DFT results

baddeleyite-type HfO2, (Sn_{Hf}–La_{Hf}) defect complex, energetically preferred configuration in each charge state / r²SCAN (remark: the supercell may bias an open shell's anisotropy; not checked against measurements) / slope of the defect formation energy versus biaxial strain in the (001) plane (tensile positive) for charge state 0 -207 meV/% / formation energy change per unit tensile strain under [100] uniaxial stress, defect charge 0 -64 meV/%
low quartz (SiO2), (As_{Si}–Al_{Si}) defect complex, energetically preferred configuration in each charge state / HSE (remark: the supercell may bias an open shell's anisotropy; not checked against measurements) / strain derivative of the defect formation energy, dE_f/dε, for biaxial tension in the (001) plane, q = +1, E_F at the VBM 1 meV/% / rate of change of the formation energy with uniaxial-stress tensile strain along [100], q = +1, Fermi energy at the valence band edge, lowest value over orientations -8 meV/% / max ∂E_form/∂ε for [100] uniaxial stress, tension positive, maximum taken over orientations, charge state q = +1, ε_F = VBM 11 meV/%